Simulation summary

Within r²SCAN+rVV10, the reaction O-H* + ZrCl4 → O-ZrCl3* + HCl on amorphous SiO2 with 4.1 OH per nm² (1.45 nm² cell) (remark: one patch of a glass that a learned potential made; the slab has a lower form) is found to have a length of the new Zr-O bond in the product of 1.98 Å. Within r²SCAN+rVV10, the reaction O-H* + Zr(NMe2)4 → O-Zr(NMe2)3* + HNMe2 (first ligand exchange) on monoclinic ZrO₂(1̄11) with a bridging hydroxyl coverage of 4.5 OH/nm² (1.33 nm² cell) is found to have a length of the new Zr-O bond in the product of 2.22 Å. The reaction O-H* + ZrCl4 → O-ZrCl3* + HCl (first ligand exchange) on amorphous HfO₂ surface bearing 6.7 OH groups per nm² (1.19 nm² cell) was studied in r²SCAN+rVV10 (remark: one patch of a glass that a learned potential made), where its length of the new Zr-O bond in the product equals 1.88 Å.